Relaxed structures from a DFT study of Ti on C's site at the Lomer edge dislocation in C (Fd-3m)

They can include metastable forms and reference structures, such as a clean host or a free molecule. Learned potentials proposed many of the starting structures, and made any amorphous part.

The defect in the dipole's cell (C559Ti), relaxed in r2SCAN:
560
Lattice="12.608 -12.6352 -1.2587 12.6073 12.6352 1.2585 0 0 10.0687" pbc="T T T"
C 12.601 -11.271 -0.001
C 13.978 -10.379 -0.001
C 11.465 -10.331 -0.001
C 12.908 -7.666 -0.001
C 15.445 -7.69 -0.001
C 7.974 -7.569 -0.001
C 10.437 -7.63 -0.001
C 11.687 -6.757 -0.001
C 14.189 -6.773 -0.001
C 16.752 -6.785 -0.001
C 6.734 -6.725 -0.001
C 9.226 -6.738 -0.001
C 5.482 -4.226 -0.001
C 7.966 -4.224 -0.001
C 10.401 -4.126 -0.001
C 12.866 -4.071 -0.001
C 15.41 -4.041 -0.001
C 18.015 -3.98 -0.001
C 20.641 -3.974 -0.001
C 6.723 -3.428 -0.001
C 4.31 -3.3 -0.001
C 9.136 -3.298 -0.001
C 11.559 -3.187 -0.001
C 14.062 -3.152 -0.001
C 16.644 -3.102 -0.003
C 22.008 -3.089 0
C 19.327 -3.007 -0.002
C 5.921 -0.844 -0.001
C 7.521 -0.843 -0.001
C 0.977 -0.471 0
C 3.492 -0.544 -0.001
C 9.948 -0.543 -0.001
C 12.459 -0.473 -0.002
C 14.986 -0.437 -0.007
C 17.604 -0.366 -0.035
C 23.656 -0.42 0
C 21.05 -0.307 -0.007
C 12.462 -12.158 1.257
C 14.064 -9.485 1.258
C 11.56 -9.44 1.259
C 12.867 -8.562 1.258
C 15.412 -8.602 1.258
C 10.403 -8.498 1.261
C 6.728 -5.89 1.263
C 9.229 -5.885 1.261
C 11.688 -5.873 1.258
C 14.189 -5.865 1.258
C 16.752 -5.858 1.258
C 19.33 -5.851 1.258
C 5.471 -5.061 1.259
C 7.98 -5.058 1.259
C 10.439 -4.996 1.257
C 12.908 -4.967 1.258
C 15.444 -4.952 1.258
C 18.033 -4.912 1.258
C 6.722 -2.619 1.258
C 4.375 -2.434 1.258
C 9.068 -2.432 1.258
C 11.467 -2.295 1.258
C 13.976 -2.258 1.258
C 16.58 -2.2 1.258
C 22.073 -2.182 1.258
C 19.322 -2.084 1.258
C 5.635 -1.671 1.258
C 7.807 -1.67 1.258
C 3.312 -1.431 1.258
C 10.13 -1.429 1.258
C 12.602 -1.359 1.258
C 15.135 -1.316 1.258
C 23.516 -1.305 1.258
C 17.776 -1.219 1.258
C 20.883 -1.182 1.258
C 5.165 1.191 1.258
C 8.275 1.192 1.258
C 2.53 1.312 1.258
C 10.907 1.312 1.258
C 13.431 1.36 1.258
C 15.877 1.409 1.258
C 18.083 1.373 1.258
C 22.726 1.449 1.258
C 20.401 1.655 1.258
C 6.722 2.075 1.258
C 3.974 2.186 1.258
C 9.468 2.186 1.258
C 12.067 2.255 1.258
C 14.564 2.294 1.258
C 16.946 2.373 1.258
C 21.642 2.449 1.258
Ti 18.899 2.913 1.258
C 5.427 4.903 1.258
C 8.018 4.904 1.258
C 10.607 4.947 1.258
C 13.147 4.968 1.258
C 15.626 4.997 1.258
C 18.099 5.077 1.258
C 6.722 5.845 1.258
C 9.3 5.853 1.258
C 11.864 5.864 1.258
C 14.371 5.874 1.258
C 16.835 5.891 1.258
C 15.653 8.506 1.258
C 10.639 8.602 1.258
C 13.185 8.566 1.258
C 14.492 9.447 1.258
C 11.986 9.488 1.258
C 12.604 -11.272 2.516
C 13.978 -10.379 2.516
C 11.469 -10.333 2.517
C 12.911 -7.665 2.517
C 15.446 -7.69 2.516
C 10.443 -7.623 2.521
C 8.011 -7.522 2.547
C 11.691 -6.754 2.518
C 14.191 -6.773 2.517
C 16.752 -6.786 2.516
C 6.734 -6.71 2.532
C 9.245 -6.711 2.535
C 5.481 -4.223 2.517
C 7.966 -4.221 2.518
C 10.402 -4.125 2.517
C 12.866 -4.071 2.516
C 15.41 -4.041 2.517
C 18.016 -3.98 2.517
C 20.641 -3.974 2.517
C 6.723 -3.426 2.517
C 4.309 -3.299 2.516
C 9.137 -3.296 2.517
C 11.56 -3.186 2.516
C 14.062 -3.152 2.517
C 16.645 -3.102 2.518
C 22.008 -3.088 2.516
C 19.327 -3.007 2.517
C 5.921 -0.843 2.516
C 7.521 -0.843 2.516
C 0.977 -0.47 2.516
C 3.492 -0.543 2.516
C 9.948 -0.542 2.516
C 12.459 -0.473 2.517
C 14.986 -0.437 2.522
C 23.656 -0.42 2.515
C 21.05 -0.306 2.522
C 4.997 0.315 2.516
C 8.444 0.316 2.516
C 2.389 0.428 2.516
C 11.05 0.428 2.517
C 13.579 0.473 2.518
C 16.082 0.528 2.529
C 22.552 0.554 2.516
C 18.522 0.795 2.543
C 20.125 0.86 2.514
C 6.722 2.999 2.517
C 4.041 3.089 2.516
C 9.403 3.09 2.517
C 11.988 3.15 2.517
C 14.494 3.188 2.518
C 16.928 3.287 2.539
C 21.745 3.312 2.525
C 5.409 3.97 2.517
C 8.035 3.971 2.517
C 10.64 4.035 2.517
C 13.187 4.072 2.517
C 15.66 4.127 2.517
C 16.832 6.745 2.519
C 9.299 6.782 2.516
C 11.863 6.772 2.516
C 14.368 6.759 2.516
C 15.618 7.635 2.516
C 8.016 7.728 2.516
C 10.606 7.689 2.516
C 13.144 7.668 2.516
C 14.581 10.34 2.516
C 12.07 10.384 2.516
C 13.444 11.278 2.516
C 17.604 -0.366 2.55
C 18.097 4.27 2.591
C 20.606 4.271 2.569
C 19.395 3.564 2.82
C 12.464 -12.159 3.775
C 14.065 -9.485 3.775
C 11.561 -9.441 3.776
C 12.868 -8.562 3.775
C 15.412 -8.602 3.775
C 10.404 -8.497 3.777
C 6.727 -5.88 3.782
C 9.238 -5.871 3.783
C 11.691 -5.87 3.776
C 14.19 -5.865 3.775
C 16.752 -5.858 3.775
C 19.33 -5.851 3.775
C 5.468 -5.053 3.779
C 7.982 -5.05 3.78
C 10.445 -4.987 3.78
C 12.91 -4.966 3.776
C 15.444 -4.952 3.776
C 18.034 -4.912 3.775
C 6.722 -2.617 3.775
C 4.375 -2.432 3.775
C 9.069 -2.43 3.775
C 11.468 -2.293 3.775
C 13.975 -2.259 3.777
C 16.575 -2.206 3.784
C 22.075 -2.186 3.775
C 19.324 -2.088 3.779
C 5.635 -1.669 3.775
C 7.808 -1.668 3.775
C 3.312 -1.429 3.775
C 10.13 -1.428 3.775
C 12.603 -1.359 3.775
C 15.133 -1.319 3.779
C 23.518 -1.307 3.774
C 17.766 -1.226 3.791
C 20.886 -1.191 3.776
C 5.165 1.191 3.775
C 8.277 1.192 3.775
C 2.531 1.311 3.775
C 10.911 1.312 3.775
C 13.444 1.361 3.776
C 15.916 1.425 3.78
C 22.738 1.437 3.776
C 18.246 1.667 3.79
C 20.417 1.672 3.79
C 6.722 2.076 3.775
C 3.974 2.186 3.775
C 9.469 2.187 3.775
C 12.072 2.256 3.776
C 14.582 2.297 3.777
C 16.985 2.427 3.789
C 21.676 2.441 3.78
C 5.427 4.903 3.775
C 8.017 4.904 3.775
C 10.607 4.947 3.775
C 13.144 4.969 3.775
C 15.62 5.004 3.779
C 18.07 5.102 3.812
C 6.722 5.845 3.775
C 9.299 5.853 3.775
C 11.862 5.865 3.775
C 14.367 5.877 3.775
C 16.822 5.912 3.79
C 15.652 8.508 3.775
C 10.638 8.603 3.774
C 13.185 8.566 3.774
C 14.492 9.448 3.774
C 11.986 9.488 3.774
C 19.338 2.626 3.868
C 12.606 -11.273 5.034
C 13.979 -10.38 5.034
C 11.47 -10.334 5.034
C 12.91 -7.666 5.034
C 15.446 -7.69 5.034
C 7.987 -7.552 5.034
C 10.441 -7.625 5.034
C 11.69 -6.754 5.034
C 14.19 -6.773 5.034
C 16.752 -6.786 5.034
C 6.727 -6.721 5.034
C 9.234 -6.724 5.034
C 5.48 -4.218 5.034
C 7.967 -4.215 5.034
C 10.406 -4.118 5.034
C 12.867 -4.07 5.034
C 15.409 -4.043 5.036
C 18.016 -3.981 5.035
C 20.642 -3.976 5.034
C 6.723 -3.422 5.034
C 4.307 -3.295 5.034
C 9.138 -3.292 5.034
C 11.562 -3.182 5.034
C 14.062 -3.153 5.035
C 16.642 -3.104 5.037
C 22.011 -3.092 5.034
C 19.329 -3.009 5.035
C 5.921 -0.843 5.034
C 7.521 -0.842 5.034
C 0.979 -0.471 5.034
C 3.492 -0.543 5.034
C 9.95 -0.542 5.034
C 12.463 -0.472 5.034
C 14.996 -0.431 5.035
C 23.661 -0.424 5.033
C 17.605 -0.328 5.038
C 21.055 -0.319 5.036
C 4.998 0.315 5.034
C 8.445 0.316 5.034
C 2.39 0.428 5.034
C 11.052 0.429 5.034
C 13.585 0.474 5.034
C 16.098 0.538 5.036
C 22.56 0.548 5.034
C 18.53 0.833 5.039
C 20.136 0.839 5.039
C 6.722 2.999 5.034
C 4.041 3.089 5.034
C 9.403 3.091 5.034
C 11.987 3.151 5.034
C 14.493 3.191 5.035
C 16.918 3.305 5.041
C 21.747 3.31 5.038
C 5.409 3.97 5.034
C 8.035 3.971 5.034
C 10.64 4.035 5.034
C 13.186 4.072 5.034
C 15.653 4.133 5.036
C 20.581 4.244 5.048
C 9.299 6.781 5.033
C 11.862 6.773 5.033
C 14.365 6.763 5.034
C 16.823 6.758 5.04
C 15.612 7.643 5.036
C 8.017 7.727 5.034
C 10.606 7.689 5.033
C 13.142 7.67 5.033
C 14.581 10.341 5.033
C 12.071 10.383 5.033
C 13.444 11.278 5.033
C 19.334 3.434 5.086
C 18.089 4.238 5.053
C 12.464 -12.159 6.293
C 14.065 -9.485 6.292
C 11.561 -9.441 6.292
C 12.868 -8.562 6.292
C 15.412 -8.602 6.292
C 10.404 -8.497 6.29
C 6.727 -5.88 6.285
C 9.238 -5.871 6.284
C 11.69 -5.87 6.291
C 14.19 -5.867 6.292
C 16.752 -5.859 6.292
C 19.33 -5.852 6.292
C 5.468 -5.053 6.289
C 7.982 -5.05 6.288
C 10.444 -4.987 6.288
C 12.91 -4.967 6.292
C 15.443 -4.954 6.292
C 18.034 -4.913 6.292
C 6.722 -2.617 6.293
C 4.375 -2.432 6.293
C 9.069 -2.43 6.293
C 11.469 -2.293 6.293
C 13.977 -2.258 6.292
C 16.578 -2.196 6.292
C 22.078 -2.189 6.292
C 19.329 -2.084 6.292
C 5.636 -1.669 6.293
C 7.808 -1.668 6.293
C 3.312 -1.43 6.293
C 10.131 -1.428 6.293
C 12.605 -1.358 6.293
C 15.137 -1.315 6.292
C 23.52 -1.309 6.292
C 17.77 -1.201 6.292
C 20.889 -1.195 6.292
C 5.166 1.191 6.292
C 8.277 1.192 6.292
C 2.531 1.311 6.292
C 10.911 1.312 6.292
C 13.446 1.361 6.292
C 15.92 1.429 6.292
C 22.741 1.435 6.292
C 18.245 1.667 6.292
C 20.42 1.67 6.292
C 6.722 2.075 6.292
C 3.974 2.186 6.292
C 9.469 2.187 6.292
C 12.072 2.256 6.292
C 14.583 2.297 6.292
C 16.984 2.433 6.292
C 21.679 2.44 6.292
C 19.333 2.623 6.292
C 5.427 4.903 6.292
C 8.017 4.904 6.292
C 10.606 4.947 6.292
C 13.143 4.97 6.292
C 15.616 5.007 6.292
C 18.074 5.081 6.292
C 6.722 5.844 6.292
C 9.299 5.853 6.292
C 11.862 5.865 6.292
C 14.365 5.879 6.292
C 16.825 5.906 6.292
C 15.648 8.513 6.292
C 10.639 8.601 6.292
C 13.184 8.567 6.292
C 11.986 9.488 6.292
C 14.49 9.451 6.292
C 10.443 -7.623 7.546
C 8.011 -7.522 7.52
C 11.691 -6.755 7.549
C 6.734 -6.71 7.535
C 9.245 -6.711 7.532
C 7.966 -4.221 7.55
C 15.409 -4.043 7.548
C 18.015 -3.981 7.549
C 14.062 -3.153 7.55
C 16.642 -3.104 7.547
C 19.329 -3.009 7.549
C 14.996 -0.431 7.549
C 17.605 -0.328 7.546
C 21.055 -0.319 7.548
C 16.099 0.538 7.548
C 18.53 0.833 7.545
C 20.136 0.839 7.545
C 14.493 3.191 7.55
C 16.918 3.305 7.543
C 21.747 3.31 7.546
C 19.334 3.434 7.499
C 15.653 4.133 7.548
C 18.089 4.238 7.532
C 20.581 4.244 7.536
C 16.822 6.758 7.544
C 15.612 7.643 7.548
C 12.604 -11.272 7.551
C 13.978 -10.379 7.551
C 11.469 -10.333 7.55
C 12.91 -7.666 7.55
C 15.446 -7.69 7.551
C 14.19 -6.773 7.551
C 16.752 -6.786 7.551
C 5.481 -4.223 7.55
C 10.402 -4.125 7.55
C 12.865 -4.071 7.55
C 20.642 -3.976 7.55
C 6.723 -3.426 7.551
C 4.309 -3.299 7.551
C 9.137 -3.296 7.551
C 11.559 -3.186 7.551
C 22.011 -3.092 7.551
C 5.921 -0.843 7.551
C 7.521 -0.842 7.551
C 0.979 -0.471 7.551
C 3.492 -0.543 7.551
C 9.95 -0.542 7.551
C 12.463 -0.472 7.551
C 23.661 -0.424 7.551
C 4.998 0.315 7.551
C 8.445 0.316 7.551
C 2.39 0.427 7.551
C 11.052 0.429 7.551
C 13.586 0.473 7.55
C 22.56 0.548 7.55
C 6.722 2.999 7.551
C 4.041 3.089 7.551
C 9.403 3.091 7.551
C 11.987 3.151 7.551
C 5.409 3.97 7.551
C 8.035 3.971 7.551
C 10.64 4.035 7.551
C 13.186 4.072 7.55
C 9.299 6.781 7.551
C 11.862 6.773 7.551
C 14.365 6.763 7.55
C 8.017 7.726 7.551
C 10.606 7.688 7.551
C 13.143 7.669 7.551
C 14.582 10.341 7.551
C 12.072 10.382 7.551
C 13.445 11.278 7.551
C 19.338 2.626 8.716
C 12.462 -12.158 8.81
C 14.064 -9.485 8.809
C 11.56 -9.44 8.809
C 12.867 -8.562 8.809
C 15.412 -8.602 8.809
C 10.403 -8.498 8.806
C 6.728 -5.89 8.804
C 9.229 -5.885 8.807
C 11.688 -5.873 8.809
C 14.189 -5.866 8.809
C 16.752 -5.858 8.809
C 19.33 -5.851 8.809
C 5.471 -5.061 8.808
C 7.98 -5.058 8.808
C 10.439 -4.996 8.81
C 12.908 -4.968 8.809
C 15.444 -4.952 8.809
C 18.034 -4.912 8.809
C 6.722 -2.619 8.81
C 4.375 -2.434 8.81
C 9.068 -2.432 8.809
C 11.467 -2.295 8.809
C 13.975 -2.26 8.807
C 16.575 -2.206 8.801
C 22.075 -2.186 8.809
C 19.324 -2.088 8.805
C 5.636 -1.671 8.81
C 7.807 -1.67 8.81
C 3.312 -1.431 8.81
C 10.13 -1.429 8.809
C 12.602 -1.36 8.809
C 15.133 -1.319 8.805
C 23.518 -1.307 8.81
C 17.766 -1.226 8.793
C 20.886 -1.191 8.808
C 5.165 1.191 8.81
C 8.277 1.192 8.809
C 2.531 1.311 8.81
C 10.911 1.312 8.809
C 13.444 1.361 8.808
C 15.916 1.426 8.804
C 22.738 1.438 8.808
C 18.246 1.668 8.794
C 20.417 1.672 8.794
C 6.722 2.075 8.809
C 3.974 2.186 8.81
C 9.469 2.187 8.809
C 12.072 2.256 8.809
C 14.582 2.297 8.807
C 16.985 2.427 8.796
C 21.676 2.441 8.804
C 5.427 4.903 8.809
C 8.017 4.904 8.81
C 10.607 4.947 8.809
C 13.144 4.969 8.809
C 15.62 5.004 8.806
C 18.07 5.102 8.772
C 6.722 5.844 8.809
C 9.3 5.852 8.81
C 11.863 5.864 8.809
C 14.367 5.877 8.809
C 16.822 5.912 8.794
C 15.652 8.508 8.81
C 10.64 8.601 8.81
C 13.185 8.566 8.81
C 14.492 9.448 8.81
C 11.987 9.487 8.81
C 19.395 3.564 9.764
C 18.522 0.795 10.041
C 16.928 3.288 10.045
C 18.097 4.27 9.993
C 20.606 4.271 10.016
C 4.998 0.314 10.068
C 8.444 0.315 10.068
C 2.389 0.427 10.068
C 11.049 0.428 10.068
C 13.579 0.472 10.066
C 16.082 0.528 10.055
C 22.553 0.554 10.068
C 20.124 0.86 10.07
C 6.722 2.999 10.068
C 4.041 3.089 10.068
C 9.403 3.09 10.068
C 11.988 3.15 10.068
C 14.494 3.188 10.067
C 21.745 3.312 10.059
C 5.409 3.97 10.068
C 8.035 3.971 10.068
C 10.64 4.035 10.068
C 13.187 4.072 10.067
C 15.66 4.127 10.068
C 16.832 6.745 10.065
C 9.3 6.781 10.068
C 11.863 6.772 10.068
C 14.368 6.759 10.068
C 15.618 7.635 10.069
C 8.017 7.727 10.068
C 10.606 7.689 10.069
C 13.145 7.668 10.069
C 14.582 10.34 10.069
C 12.071 10.383 10.069
C 13.445 11.277 10.069
